Simulation summary

A surface O atom (bonded to H and Si, and to Al of the adsorbate; 0.1 Å below the adsorbate-free surface's top heavy atom) beside the adsorbed product of the step O-AlEt2* + O3 → O-AlEt(CH2CH2-OOOH)* (earlier: AlEt3 monomer binds at O-H and loses Et as C2H6) on α-cristobalite SiO2(101) with 4.9 single silanols per nm² (coverage 0.61 per nm²) was studied in HSE06 ΔSCF on r²SCAN+rVV10 geometries (remark: its lab check passed, but had no case like this; the product may have lower forms), where its binding energy E_b of the oxygen 1s level with respect to the vacuum level of the surface without adsorbates (calibrated to one measured line) equals 539.80 eV and its O 1s BE shift from the substrate signal equals 1.85 eV.